Calculated properties

We ran MACE-MPA-0 (machine-learned potential) on PdNiGeSi in Pm and found that its Voigt–Reuss–Hill shear modulus is 58.73 GPa and its modulus of elasticity (Hill average) is 153.9 GPa.